First-principles data

Q: What does r²SCAN give for the bound He–vacancy pair, with the vacancy on the Al site, in AuAl$_2$ (space group Fm$\bar{3}$m) (helium with 7 Al and 6 Au in its coordination shell)?
A: The ħω_min of the three He normal modes (frozen host) is 43 meV, the ħω_2 of He in the frozen host (ω$_1$ ≤ ω$_2$ ≤ ω$_3$) is 59 meV and the energy of the highest of the three local vibrational modes of He in a frozen host lattice is 59 meV.

Task: estimate the RPBE result for helium at an interstitial site in Co (space group P6$_3$/mmc) (ferromagnetic, energetically preferred site, He with 3 Co neighbors).
Answer: ħω_min of the three He normal modes (frozen host) 45 meV, ħω_2 of He in the frozen host (ω$_1$ ≤ ω$_2$ ≤ ω$_3$) 67 meV and energy of the highest of the three local vibrational modes of He in a frozen host lattice 67 meV